DFT results

Q: What does r2SCAN give for CoTeSe (P213)?
A: The field gradient Vzz (Co) is -2.22 ×10²¹ V/m², the field gradient's asymmetry (Co) is 0.00, the quadrupole coupling size (Co) is 22.5 MHz, the highest NQR line (Co) is 4.82 MHz, the field gradient Vzz (Te) is 46.9 ×10²¹ V/m² and the field gradient's asymmetry (Te) is 0.00.

Task: estimate the r2SCAN result for monoclinic La2C2O (C2/c, no. 15).
Answer: field gradient Vzz (La) 21.3 ×10²¹ V/m², field gradient's asymmetry (La) 0.58, quadrupole coupling size (La) 106 MHz, highest NQR line (La) 21.9 MHz, field gradient Vzz (C) -4.83 ×10²¹ V/m² and field gradient's asymmetry (C) 0.11

Q: What does r2SCAN give for monoclinic Y2Mg2Pd3 (C2/m, no. 12)?
A: The field gradient Vzz (Y) is 4.70 ×10²¹ V/m², the field gradient's asymmetry (Y) is 0.82, the field gradient Vzz (Mg) is -1.35 ×10²¹ V/m², the field gradient's asymmetry (Mg) is 0.77, the quadrupole coupling size (Mg) is 6.50 MHz and the highest NQR line (Mg) is 1.79 MHz.

Q: What does r2SCAN give for orthorhombic ScZn4Ga2 (Cmmm, no. 65)?
A: The field gradient Vzz (Sc) is 2.12 ×10²¹ V/m², the field gradient's asymmetry (Sc) is 0.12, the quadrupole coupling size (Sc) is 11.3 MHz, the highest NQR line (Sc) is 2.42 MHz, the field gradient Vzz (Ga) is -0.81 ×10²¹ V/m² and the field gradient's asymmetry (Ga) is 0.99.

Task: estimate the r2SCAN result for Pd8Zn (I4/mmm).
Answer: field gradient Vzz (Zn) -0.19 ×10²¹ V/m², field gradient's asymmetry (Zn) 0.00, quadrupole coupling size (Zn) 0.570 MHz and highest NQR line (Zn) 0.171 MHz

Task: estimate the r2SCAN result for CuNiMnS4 (Imma).
Answer: field gradient Vzz (Cu) -0.73 ×10²¹ V/m², field gradient's asymmetry (Cu) 0.70, quadrupole coupling size (Cu) 3.90 MHz, highest NQR line (Cu) 2.10 MHz, field gradient Vzz (Ni) 2.16 ×10²¹ V/m² and field gradient's asymmetry (Ni) 0.70

Task: estimate the r2SCAN result for RbHg3F9 (P6/mmm).
Answer: field gradient Vzz (Rb) 1.35 ×10²¹ V/m², field gradient's asymmetry (Rb) 0.00, quadrupole coupling size (Rb) 4.37 MHz and highest NQR line (Rb) 2.19 MHz

Task: estimate the r2SCAN result for tetragonal Hf3RhIr2 (P4/mmm, no. 123).
Answer: field gradient Vzz (Rh) -2.99 ×10²¹ V/m² and field gradient's asymmetry (Rh) 0.00

Task: estimate the r2SCAN result for orthorhombic La2CoSi3 (Fmmm, no. 69).
Answer: field gradient Vzz (Co) -8.09 ×10²¹ V/m², field gradient's asymmetry (Co) 0.83, quadrupole coupling size (Co) 82.1 MHz and highest NQR line (Co) 16.3 MHz

Q: What does r2SCAN give for rhombohedral NH4PbCl3 (R3, no. 146)?
A: The field gradient Vzz (N) is 0.20 ×10²¹ V/m², the field gradient's asymmetry (N) is 0.00, the quadrupole coupling size (N) is 0.101 MHz, the highest NQR line (N) is 0.076 MHz, the field gradient Vzz (Pb) is -5.19 ×10²¹ V/m² and the field gradient's asymmetry (Pb) is 0.00.

Q: What does r2SCAN+rVV10 give for monoclinic Bi3AsS3 (P2_1/m, no. 11)?
A: The field gradient Vzz (As) is -3.90 ×10²¹ V/m², the field gradient's asymmetry (As) is 0.07, the quadrupole coupling size (As) is 29.3 MHz and the highest NQR line (As) is 14.7 MHz.

Q: What does r2SCAN give for tetragonal Zr4NS (I4_1md, no. 109)?
A: The field gradient Vzz (N) is 0.61 ×10²¹ V/m², the field gradient's asymmetry (N) is 0.63, the quadrupole coupling size (N) is 0.300 MHz, the highest NQR line (N) is 0.272 MHz, the field gradient Vzz (S) is -1.43 ×10²¹ V/m² and the field gradient's asymmetry (S) is 0.32.

Q: What does r2SCAN give for orthorhombic Er7Ni2Te2 (Imm2, no. 44)?
A: The field gradient Vzz (Ni) is 5.63 ×10²¹ V/m², the field gradient's asymmetry (Ni) is 0.08, the quadrupole coupling size (Ni) is 22.1 MHz and the highest NQR line (Ni) is 11.0 MHz.

Task: estimate the r2SCAN result for V2CrRh9 (P4/mmm).
Answer: field gradient Vzz (V) -0.25 ×10²¹ V/m², field gradient's asymmetry (V) 0.00, quadrupole coupling size (V) 0.314 MHz, highest NQR line (V) 0.067 MHz, field gradient Vzz (Cr) 0.75 ×10²¹ V/m² and field gradient's asymmetry (Cr) 0.00

Q: What does r2SCAN give for tetragonal Zr2Sb (I4/mmm, no. 139)?
A: The field gradient Vzz (Sb) is -1.86 ×10²¹ V/m², the field gradient's asymmetry (Sb) is 0.00, the quadrupole coupling size (Sb) is 24.4 MHz and the highest NQR line (Sb) is 7.33 MHz.

Q: What does r2SCAN give for Ba8AgGa2 (C2/m)?
A: The field gradient Vzz (Ag) is 6.28 ×10²¹ V/m², the field gradient's asymmetry (Ag) is 0.54, the field gradient Vzz (Ga) is -3.69 ×10²¹ V/m², the field gradient's asymmetry (Ga) is 0.61, the quadrupole coupling size (Ga) is 15.3 MHz and the highest NQR line (Ga) is 8.10 MHz.

Q: What does r2SCAN give for orthorhombic BaCa2Au2 (Cmc2_1, no. 36)?
A: The field gradient Vzz (Ba) is -5.61 ×10²¹ V/m², the field gradient's asymmetry (Ba) is 0.52, the quadrupole coupling size (Ba) is 32.0 MHz and the highest NQR line (Ba) is 16.7 MHz.

Task: estimate the r2SCAN result for TaPd14Cu (P4/mmm).
Answer: field gradient Vzz (Ta) -5.07 ×10²¹ V/m², field gradient's asymmetry (Ta) 0.00, quadrupole coupling size (Ta) 388 MHz, highest NQR line (Ta) 83.2 MHz, field gradient Vzz (Cu) 1.10 ×10²¹ V/m² and field gradient's asymmetry (Cu) 0.00

Q: What does r2SCAN give for FrV2S4 (Pnnm)?
A: The field gradient Vzz (Fr) is -36.8 ×10²¹ V/m², the field gradient's asymmetry (Fr) is 0.01, the field gradient Vzz (V) is 5.82 ×10²¹ V/m², the field gradient's asymmetry (V) is 0.70, the quadrupole coupling size (V) is 7.32 MHz and the highest NQR line (V) is 1.49 MHz.

Q: What does r2SCAN give for alpha'-distrontium silicate?
A: The field gradient Vzz (Si) is 1.18 ×10²¹ V/m² and the field gradient's asymmetry (Si) is 0.86.

Q: What does r2SCAN give for Rb5Zr2F13 (C2/m)?
A: The field gradient Vzz (Zr) is 5.41 ×10²¹ V/m², the field gradient's asymmetry (Zr) is 0.86, the quadrupole coupling size (Zr) is 23.0 MHz and the highest NQR line (Zr) is 6.23 MHz.

Q: What does r2SCAN+rVV10 give for C17H13F4NO (P-1)?
A: The field gradient Vzz (O) is 16.6 ×10²¹ V/m², the field gradient's asymmetry (O) is 0.51, the quadrupole coupling size (O) is 10.2 MHz, the highest NQR line (O) is 2.94 MHz, the field gradient Vzz (N) is -7.14 ×10²¹ V/m² and the field gradient's asymmetry (N) is 0.33.

Task: estimate the r2SCAN+rVV10 result for cubic Hg7SnP4Br6 (P2_13, no. 198).
Answer: field gradient Vzz (Sn) -11.0 ×10²¹ V/m² and field gradient's asymmetry (Sn) 0.00

Q: What does r2SCAN give for orthorhombic Na2AuP (Cmcm, no. 63)?
A: The field gradient Vzz (Na) is -0.85 ×10²¹ V/m², the field gradient's asymmetry (Na) is 0.47, the quadrupole coupling size (Na) is 2.14 MHz, the highest NQR line (Na) is 1.11 MHz, the field gradient Vzz (P) is -3.11 ×10²¹ V/m² and the field gradient's asymmetry (P) is 0.41.